First-principles data

According to BEEF-vdW, Nb7 Ni1 (space group Im-3m) (at the lattice parameters of V7Ni) has a net magnetic moment μ of 0.0 Bohr magnetons per atom.

At the vdW-DF-cx level, Ti4CoAu (space group P4/mmm) shows a net magnetic moment μ of 0.1 Bohr magnetons per atom.

At the GGA-PBEsol level, Co1 Fe3 Nb2 (space group R-3m) shows a net magnetic moment μ of 0.5 Bohr magnetons per atom.

At the PBEsol+SOC level, Ag1 Co1 Cu2 (space group P2/m) shows a net magnetic moment μ of 0.3 Bohr magnetons per atom.

According to SOGGA, Cd1 Co4 Mg2 O7 (space group R3m) has a net magnetic moment μ of 0.8 Bohr magnetons per atom.

At the HSE12 level, MnW3Co8 (space group P-4m2) (on the lattice of NbW3Co8) shows a net magnetic moment μ of 1.7 Bohr magnetons per atom.

At the HSE level, Fe7InCN (space group P4/nmm) shows a net magnetic moment μ of 1.9 Bohr magnetons per atom.

According to r²SCAN, Co1 Ge1 Ir1 Sc1 (space group F-43m) (pressurized to 5 GPa) has a net magnetic moment μ of 0.3 Bohr magnetons per atom.